## potassium barium bismuth oxide (KBa2Bi3O9) (P-3m1, trigonal), at the lattice parameters of KBa2Nb3O9
GGA-PBEsol results
average DOS within approximately ±0.4 eV of the Fermi level: 0.081 states/eV per atom

## sodium silicide (NaSi2) (P4_132, cubic)
GGA-PBEsol results
calculated band gap: 0.00 eV